Calculated properties

## TiZnCs2Te4 (No. 121)
HSE06 results
minimum optical phonon frequency ω_min at the Γ point (imaginary modes negative): 30.61 cm⁻¹

## AlIn3As3Sb (No. 160)
vdW-DF2 results
elastic stiffness c44: 19.19 GPa
ν_VRH: 0.269
hardness (Vickers, empirical estimate): 3.065 GPa
isotropic aggregate V_P: 3.734 km s⁻¹
speed of sound (shear waves, polycrystal): 2.098 km s⁻¹
Debye temperature from elastic constants: 218.2 K

## VMg5O6 (No. 12)
r2SCAN+rVV10 results
volume: 9.4 Å³ per atom

## CaAg2Se2 (I4/mmm)
HSE06 results
ρ_calc: 6.101 g/cm^3
mean distance to the closest neighbouring atom: 2.880 Å
lattice constant a: 3.980 Å
lattice constant c: 14.22 Å
average distance from the Ca site to its 8 nearest neighbors: 3.237 Å

## Zr3Te2Se (No. 155)
vdW-DF-C09 results
volume: 22.6 Å³ per atom

## CrV7 (No. 139)
AM05 results
density of states within about 0.2 eV of the Fermi energy: 1.551 states/eV per atom

## Cu2GeS3 (copper germanium sulphide) (No. 44)
PBEsol results
volume: 18.0 Å³ per atom

## V2InAlO8 (No. 12)
r2SCAN results
remark: doubtful
directionally averaged hole effective mass (harmonic mean): 2.038 m0

## CdHg4SeTe4 (No. 160), +1.2% shear strain between [11-20] and [0001]
Stillinger-Weber (force field) results
E_strained − E_unstrained: 0.211 meV atom⁻¹
shear component of the stress tensor: 0.177 GPa

## Be3CdS2Te2 (No. 6)
HSE06 results
average distance from the Be site to its 4 nearest neighbors: 2.330 Å

## InB3P3As (No. 156)
HISS results
theoretical energy gap: 0.00 eV

## MgB2C2 (No. 140)
PBEsol results
directionally averaged hole effective mass (harmonic mean): 0.367 m0

## SnZnKRb (No. 11), +1.2% biaxial strain in the (001) plane
DD-r2SCANH results
theoretical E_g (direct): 1.187 eV

## HfScSb (No. 129)
r2SCAN results
density of states within about 0.2 eV of the Fermi energy: 0.769 states/eV per atom
free-carrier plasma energy averaged over all directions: 3.407 eV
ħω_p,ab: 3.899 eV
Drude plasma frequency for light polarized along c: 2.102 eV
product of resistivity and electron mean free path, averaged over directions: 15.77 10⁻¹⁶ Ω m²
bulk resistivity × MFP, basal plane: 12.21 10⁻¹⁶ Ω m²

## Al2GaSb3 (No. 119), at 1 GPa
HSE06 results
theoretical energy gap: 1.44 eV

## Mg4Se3Te (No. 8), +1% uniaxial strain along [010], other dimensions held
LDA results
E_strained − E_unstrained: 0.571 meV atom⁻¹
applied uniaxial stress (σ > 0 for tension): 0.657 GPa

## Cd3Mg2S4Se (No. 44)
WC results
effective mass of electrons: 0.17 m0

## CaMnSe2 (No. 166)
r2SCAN results
remark: not the ground state; without LO-TO splitting
highest phonon wavenumber at q = 0 (without LO–TO splitting): 230 cm⁻¹

## SrPtSb2 (Cmmm)
PBEsol results
remark: without LO-TO splitting
highest phonon wavenumber at q = 0 (without LO–TO splitting): 189 cm⁻¹

## ZnMgLi2N2 (No. 160)
r2SCAN results
mean phonon thermal conductivity κ_ph at a temperature of 300 K: 8.924 W/(m K)
phonon thermal conductivity perpendicular to the c-axis at room temperature: 8.861 W/(m K)
lattice thermal conductivity parallel to c (300 K): 9.049 W/(m K)
Tr(κ_L)/3 at room temperature with zero isotopic mass variance: 9.180 W/(m K)

## CdNi2AuN (P4/mmm)
LDA results
remark: doubtful: it includes the strain energy of another functional's geometry
heat of formation: 0.08 eV atom⁻¹

## Zn3Pt2Sr (No. 191), +2.25% shear strain between [11-20] and [1-100]
LDA results
density of states within about 0.2 eV of the Fermi energy: 0.352 states/eV per atom

## Sn2ZrF8 (C2/m)
rVV10 results
lattice constant a: 10.38 Å
lattice parameter b: 7.701 Å
lattice constant c: 4.975 Å
ρ_calc: 4.230 g/cm^3
mean distance to the closest neighbouring atom: 2.102 Å
β (conventional cell): 108.3 °

## Al4InSb5 (No. 119), -1.6% biaxial strain in the (001) plane
PBEsol results
volume: 29.7 Å³ per atom